- MgCdZnO3 (Cm): PBEsol+D3(BJ) (remark: doubtful: it includes the strain energy of another functional's geometry) formation energy from the elements -1.73 eV atom⁻¹
- CuPt-ordered Ga2PAs: revPBE formation energy from the elements -0.38 eV atom⁻¹
- Cu2HfP2 (P-3m1): r2SCAN (remark: doubtful: it includes the strain energy of another functional's geometry) formation energy from the elements -0.71 eV atom⁻¹
- PbGeBi2Te5 (P1, #1): PET-OMAD-S (machine-learned potential) formation energy from the elements -0.17 eV atom⁻¹
- ceria (CeO2): MACE-MPA-0 (machine-learned potential) formation energy from the elements -3.62 eV atom⁻¹ [experimental value: formation enthalpy -1089.4 kJ/mol (298 K)]
- Ti3Zr3N4 (Cm, #8): PET-OMat-S (machine-learned potential) formation energy from the elements -1.40 eV atom⁻¹
- CdTiBr3Cl3, 2D slab: AM05 formation energy from the elements -1.28 eV atom⁻¹
- GaAl3B2N6 (Cm): PET-OMAD-S+D3(BJ) (machine-learned potential) formation energy from the elements -1.15 eV atom⁻¹
- Sc3In2N5 (C2/m, #12): TPSS (remark: doubtful: it includes the strain energy of another functional's geometry) formation energy from the elements -1.08 eV atom⁻¹
- Al2CS (R-3m, #166): PET-MAD-S 1.6 (machine-learned potential) formation energy from the elements -0.52 eV atom⁻¹
- HfTiN (Cmmm): revPBE (remark: doubtful: it includes the strain energy of another functional's geometry) formation energy from the elements -1.27 eV atom⁻¹
- InBi (P63/mmc, #194): PBE formation energy from the elements 0.08 eV atom⁻¹
- In2Ga2Se3Te (Pm, #6): PBEsol+D3(BJ) formation energy from the elements -0.42 eV atom⁻¹
- GaAl3PAs3 (Amm2, #38): PBE formation energy from the elements -0.48 eV atom⁻¹
- WMoAs2I2 (Pm, #6), 2D slab, 1L: PBE+D3(BJ) formation energy from the elements 0.07 eV atom⁻¹
- ZrSeTe (P3m1), sheet, 1 layer: SevenNet-0 (machine-learned potential) (remark: doubtful: it includes the strain energy of another functional's geometry) formation energy from the elements -1.11 eV atom⁻¹